DFT results

Formula, Space group, System, Functional, Surface energy [J/m^2]
NiTaAs2(101) slab, Pnma, "alternative slab cut, spin polarization off", r2SCAN, 0.9